monoclinic Ga2O3, Si–O complex (Si_{Ga}–O_{i}), charge +1, on the Ga site with 4 O at 1.84 to 1.87 Å and the O site with 3 Ga at 1.84 to 1.94 Å, atom: Si with 4 O at 1.63 to 1.65 Å, part of the defect; HSE06 ΔSCF on r²SCAN geometries (remark: such values missed their lab check; the frozen core may make Si's shifts 10 to 20% too large); ΔEB(Si 2p) relative to Si_Ga (q = +1): 0.14 eV
Si2CN4 [Aea2, orthorhombic], interstitial Al atom; r²SCAN with HSE06 band edges (remark: a lower state may be missing; a charge may not be stable; the carriers may be the host's own; a further charge may be stable); lowest stable charge state: -4 e
amorphous multicomponent oxide with In, Ga and Zn cations in a mole ratio of 1:3:2, Ga atom (bonded to 4 O; 3.96 Å from the defect) at an O vacancy holding one H (charge -1; as H on metal; the missing O was bonded to 1 In, 1 Ga and 1 Zn; nearest metals Zn at 1.8 Å, In at 2.3 Å, Ga at 2.8 Å, Zn at 3.2 Å and Ga at 3.5 Å); LAK on r²SCAN geometries (remark: such values missed their lab check; a learned potential made the glass; metals trap two of the electrons, and in HSE06 such forms are almost never as stable as charge +1; includes a lasting rearrangement of the glass); gallium-71 quadrupolar coupling C_Q: -28.4 MHz
amorphous SiO2 of ordinary density, built by bond switching, one He atom, at one cell's lowest site, centred 3.1 Å from the nearest atom of the undisturbed glass, closest contact He to O 3.11 Å; PBE0-D3(BJ) on r²SCAN+rVV10 geometries (remark: not checked against measurements; the glass is a bond-switching model); solution energy E_sol (gas-phase reference, negative = bound): -0.06 eV
the gas-phase dissociation SiEtF3 → SiEtF2 + F; B2GP-PLYP-D3(BJ)//ωB97X-D3(BJ) (remark: not checked against measurements); D_0: 6.97 eV
hydroxylated α-Al2O3(0001) surface with 15.3 bridging OH groups per nm², band of the O-H stretch of OH bonded to two Al (the higher in wavenumber of 2 such; 3 modes per cell) at the reacting site before the step O-H* + SiMe3(NMe2) → O-SiMe3* + HNMe2, lateral cell size 1.4 nm²; rev-vdW-DF2 (remark: not checked against measurements); infrared intensity per cell for polarization perpendicular to the surface: 30 km/mol
cation-codoped polar orthorhombic Hf0.5Zr0.5O2 containing Ga (6.25% of cation sites) and Ta (6.25% of cation sites), zero pressure, single Hf14Zr14Ga2Ta2O64 SQS realization, uniform (no nucleation or domain walls) switching via Pbcm with through-plane O displacement past the cations; DFT-PBEsol (remark: not checked against measurements); energy barrier for polarization reversal: 143.2 meV per formula unit; total energy change on polarization reversal with the dopant configuration frozen: 3.0 meV per formula unit; Ps along c (ΔP/2): 71.8 μC cm⁻²
an N dangling bond (backed by two Si) near the interface of Si3N4 on Si(111), 3.1 Å into the amorphous Si3N4 from interface 2; DFT-HSE06 (remark: one site in one model; shallow levels aren't counted); defect charge stable across the Si bandgap: -1 e
clean Ir(111), C atom (bonded to 3 H and N; one of 2 alike) of intact adsorbed HNMe2, coverage 0.98 × 10¹⁴ cm⁻²; r²SCAN ΔSCF on r²SCAN+rVV10 geometries (remark: not checked against measurements); core-level C 1s binding-energy shift (relative to C bonded to 3 H and N in gaseous HNMe2, after adding the adsorbate-free surface's work function): -0.46 eV; initial-state part of the C 1s shift (relative to C bonded to 3 H and N in gaseous HNMe2, after adding the adsorbate-free surface's work function): 2.02 eV; final-state (screening) part of the C 1s shift (relative to C bonded to 3 H and N in gaseous HNMe2, after adding the adsorbate-free surface's work function): -2.48 eV
a-InZnO (In:Zn = 1:3), In atom (bonded to 6 O; 3.00 Å from the defect) at interstitial H (charge -1; as a hydroxyl; nearest metals In at 2.4 Å, Zn at 2.5 Å, Zn at 2.6 Å, Zn at 2.8 Å and Zn at 2.9 Å); LAK on r²SCAN geometries (remark: such values missed their lab check, which had only other elements; a learned potential made the glass; it may ionize in a larger cell; metals trap two of the electrons, and in HSE06 such forms are almost never as stable as charge +1; includes a lasting rearrangement of the glass); C_Q(¹¹⁵In): 172 MHz
dissociation of adsorbed CH3CH(CH3)OH into adsorbed CH3CH(CH3)O and H on Ru(0001) at an EtCp precoverage of 1.9 nm⁻², simulation cell of 1.59 nm² in the surface plane; harmonic transition-state theory on optB88-vdW//rev-vdW-DF2 (remark: the same calculation in rev-vdW-DF2 missed its lab check on clean surfaces' barriers; may be too fast, as any rise to the separated fragments isn't counted); log10(kf/s⁻¹) at 200 °C: 9.2; log10(kf/s⁻¹) at 300 °C: 9.8; log10(kf/s⁻¹) at 400 °C: 10.3
gas-phase ligand-exchange reaction CuI + Zn(C2H5)2 → Cu(C2H5) + Zn(C2H5)I; collision-limit rate theory on r²SCAN-D4//ωB97X-D3(BJ) (remark: not checked against measurements; no saddle was found, and the real rate may be far lower); base-10 logarithm of an upper limit to the limiting high-pressure rate constant k∞ in cm³ molecule⁻¹ s⁻¹ at 100 °C: -9.6; base-10 logarithm of an upper limit to the limiting high-pressure rate constant k∞ in cm³ molecule⁻¹ s⁻¹ at 200 °C: -9.5; base-10 logarithm of an upper limit to the limiting high-pressure rate constant k∞ in cm³ molecule⁻¹ s⁻¹ at 300 °C: -9.5; base-10 logarithm of an upper limit to the limiting high-pressure rate constant k∞ in cm³ molecule⁻¹ s⁻¹ at 400 °C: -9.5
Si52N56H16 model of Si-rich a-SiN:H with 13% hydrogen content, reaction Si-N + H2 → Si-H + H-N of one molecule with one Si-N bond, lowest obtained in a survey of bonds of the same type; r²SCAN+rVV10 (remark: this method missed its lab check on reaction energies; the glass is a bond-switching model); energy of the product minus that of the free molecule plus the empty glass: -0.72 eV
the gas-phase dissociative electron attachment e⁻ + Mo(O2CH)2 → Mo(O2CH)⁻ + O2CH; PBE0-D3(BJ)//ωB97X-D3(BJ) (remark: not checked against measurements; a ground state's spin is unsure); 0 K thermochemical limit for the reaction: 4.24 eV
gas-phase reaction GaH2(NMe2) → GaH + HNMe2; CCSD(T)//PBE0-D3(BJ) (remark: not checked against measurements); reaction enthalpy at 298 K: 116.8 kJ mol⁻¹
amorphous multicomponent oxide with In, Ga and Zn cations in a mole ratio of 3:1:1, O atom (bonded to 2 In and 1 Ga; 2.37 Å from the defect) at interstitial H (charge -1; as H on metal; nearest metals In at 1.8 Å, Ga at 1.8 Å, In at 3.1 Å, Ga at 3.1 Å and In at 3.4 Å); LAK on r²SCAN geometries (remark: such values missed their lab check; a learned potential made the glass; usually not the lowest form at this charge); ¹⁷O quadrupole coupling C_Q (eQV_zz/h): 5.17 MHz
gaseous CHBr3, name: tribromomethane; binary-encounter-Bethe (BEB) theory on Hartree-Fock orbitals with an ωB97M-V threshold (remark: not checked against measurements); maximum of the total ionization cross section σ_ion(E) for electron collisions: 13.6 Å²; E(σ_max) for electron-impact ionization: 65 eV
Ta(CO)(a) → Ta(a) + CO(a) on the TaSi2(10-12) surface terminated by Si; harmonic transition-state theory on rev-vdW-DF2 (remark: this method missed its lab check on barriers; the surface itself rearranges); log10(kf/s⁻¹) at 200 °C: 0.0; log10(kf/s⁻¹) at 300 °C: 2.5; log10(kf/s⁻¹) at 400 °C: 4.1
a-InGaZnO4 at a low density of 5.53 g/cm³, O atom (bonded to 1 In, 1 Ga and 2 Zn; 3.71 Å from the defect) at an O vacancy holding one H (charge +1; as H on metal; the missing O was bonded to 1 Ga and 2 Zn; nearest metals Ga at 1.7 Å, Zn at 1.8 Å, Zn at 2.4 Å, Zn at 3.3 Å and Zn at 3.4 Å); DFT-r2SCAN (remark: such values missed their lab check; a learned potential made the glass); ¹⁷O quadrupole coupling C_Q (eQV_zz/h): -2.56 MHz; EFG asymmetry parameter η: 0.80
GaAs [F-43m, cubic], sheared along [11-2] on (111), cell otherwise free to relax; DFT-PBEsol (remark: the same calculation in r2SCAN missed its lab check); ideal shear strength (first maximum of the true stress): 5.03 GPa
stepped silicon (001)-(2×1) surface, rebonded SB edge structure, all other surface sites capped by H, reaction BH3(g) → BH2* + H* (dissociative adsorption) at two neighbouring rebonded atoms at a step's foot (bare Ge and bare Ge), 4.73 nm² slab cell; RPBE//r²SCAN+rVV10 (remark: r2SCAN+rVV10 missed its lab check on barriers; a higher saddle may lie on the way; the saddle covers only a later part of the step); activation energy from the start of the reaction path: 0.07 eV; ΔETS with reactants at infinite separation as reference: -0.99 eV; activation energy for the back reaction: 0.37 eV
V_O defect in amorphous In-Ga oxide, In/Ga = 2/1, sample #3, 180 atoms; HISS (remark: a learned potential made the glass; not checked against measurements); long-range migration barrier from the lowest-energy site, charge state +2: 1.67 eV
amorphous Al2O3/bixbyite In2O3(001) interface with one nearby In atom replaced by W, 3.7 Å away from interface 1, within the bixbyite In2O3; HISS (remark: one site in one model; the same calculation in HSE06 missed its lab check); +3/+2 transition level above the VBM of bixbyite In2O3: 2.73 eV
O vacancy close to the interface between SiO2 and 4H-SiC(11-20), z = 2.2 Å into a-SiO2 (z = 0 at interface 2), bonding neighbors: 2 Si; TASK (remark: one site in one model; a metastable level in HSE06; not converged with the cell's size; the same calculation in HSE06 missed its lab check); ε(+2/+1) − E_VBM, 4H-SiC: 0.26 eV
[Ge(OH)6]²⁻ dissolved in water, octahedrally coordinated, singlet spin state; B3LYP-D4/C-PCM with 12 explicit outer waters; mean Ge–OH bond distance: 1.918 Å; average number of HBs donated to the outer solvating waters: 3.3; mean H-bond count with outer waters (solute as acceptor): 10
gaseous Al(OAc)2, name: bis(acetato)aluminium; binary-encounter-Bethe (BEB) theory on Hartree-Fock orbitals with an ωB97M-V threshold (remark: not checked against measurements); ⟨σ_ion v⟩ for Maxwellian electrons at kT_e = 2 eV: 7.5e-16 m³/s; ⟨σ_ion v⟩ for Maxwellian electrons at kT_e = 3 eV: 3.7e-15 m³/s; ⟨σ_ion v⟩ for Maxwellian electrons at kT_e = 5 eV: 1.9e-14 m³/s; ⟨σ_ion v⟩ for Maxwellian electrons at kT_e = 10 eV: 9.6e-14 m³/s
bare W(110), reaction Hf(NMe2)4 → Hf(NMe2)3* + NMe2* (Hf(NMe2)4 = tetrakis(dimethylamido)hafnium) at a full inhibitor layer of ethanethiol (bound by EtSH → C2H5S* + ½ H2; 6.1 per nm²), less one molecule per cell,, 1.48 nm² cell; optB88-vdW//r²SCAN+rVV10 (remark: not checked against measurements; an unconfirmed saddle); ΔE‡ relative to the separated reactants: 1.40 eV; reaction barrier from the adsorbed state: 2.12 eV; shift of the transition-state energy by the inhibitor, inhibited less uninhibited surface, each at its best site: 4.36 eV
gaseous Si(OH)3, name: trihydroxosilicon; binary-encounter-Bethe (BEB) theory on Hartree-Fock orbitals with an ωB97M-V threshold (remark: not checked against measurements); total ionisation cross section σ_ion for 70 eV electrons: 7.64 Å²; total ionisation cross section σ_ion for 100 eV electrons: 7.76 Å²; total ionisation cross section σ_ion for 200 eV electrons: 6.57 Å²; total ionisation cross section σ_ion for 500 eV electrons: 4.06 Å²; total ionisation cross section σ_ion for 1000 eV electrons: 2.51 Å²
amorphous In-Zn oxide (In:Zn = 1:2), O atom (bonded to 1 In and 3 Zn; 3.42 Å from the defect) at interstitial H (charge -1; as H on metal; nearest metals Zn at 1.6 Å, In at 2.0 Å, Zn at 2.3 Å, Zn at 2.8 Å and In at 3.3 Å); HSE06 on r²SCAN geometries (remark: such values missed their lab check; a learned potential made the glass; usually not the lowest form at this charge); ¹⁷O quadrupole coupling C_Q (eQV_zz/h): -2.61 MHz
gaseous MnF⁻, anion of: manganese monofluoride; ωB97M-V//ωB97X-D3(BJ); GS spin multiplicity: 6
unsupported 6-cation-layer Hf0.5Zr0.5O2 (001) slab cleaved from the monoclinic P21/c phase, alternating Hf/Zr planes, under +3% in-plane biaxial strain, no adsorbates; PBEsol on r²SCAN+rVV10 geometries (remark: not checked against measurements); surface formation energy (mean of both faces, relative to the equally strained crystal): 1.61 J m⁻²; total energy minus that of the strain-free bulk P21/c structure: 553.8 meV per cation; ΔE_bulk of the parent crystal at the same strain vs. the strain-free m-phase (P21/c): 81.2 meV per cation; absolute electrostatic potential energy difference between the vacuum regions on either side of the slab: 0.02 eV
cyclo[C(O)CCCHCHCHCHCH]* on Cu(111); rev-vdW-DF2; nearest surface Cu distance from adsorbate C: 2.06 Å; r(O–C) within the adsorbate: 1.22 Å; longest carbon-carbon bond length in the adsorbate: 1.50 Å